First-principles data

Task: estimate the r2SCAN meta-GGA result for the (110) surface of NbNi2Al in Fm-3m (6.3 Å film).
Answer: γ_surf 2.1 J m-2

Q: What does DFT (PBEsol) give for the Ge1 Ni1 Si1 (110) surface in F-43m (9.8 Å thick film)?
A: The γ_surf is 1.1 J m-2.

Q: What does DFT-LDA give for the Si-II (110) surface (6.8 Å thick film) (remark: doubtful: it includes the strain energy of another functional's geometry)?
A: The γ_surf is 1.4 J m-2.
Experimentally, Si (Fd-3m) has a surface energy of 1.81 J/m² (single crystal, (110) face, double cantilever beam).

Task: estimate the r2SCAN meta-GGA result for the gamma-Ni (111) surface (6.0 Å thick film) (remark: doubtful: it includes the strain energy of another functional's geometry).
Answer: γ_surf 2.1 J m-2
As measured, Ni (Fm-3m) has a mean surface energy of 2.28 J/m².

Task: estimate the SevenNet-l3i5 (machine-learned potential) result for the C1 In2 O1 (11-20) surface in R3m (7.4 Å thick film).
Answer: γ_surf 1.0 J m-2

Q: What does DFT (PBEsol) give for the (010) surface of fergusonite YNbO4 in C2/c (16.4 Å film)?
A: The γ_surf is 1.3 J m-2.

Q: What does r2SCAN meta-GGA give for the (11-20) surface of KSbO3 in R-3 (8.2 Å film) (remark: doubtful: it includes the strain energy of another functional's geometry)?
A: The γ_surf is 0.8 J m-2.

Task: estimate the r2SCAN meta-GGA result for the N5 Sc3 Y2 (110) surface in I4/mmm (9.3 Å thick film) (remark: doubtful: it includes the strain energy of another functional's geometry).
Answer: γ_surf 1.1 J m-2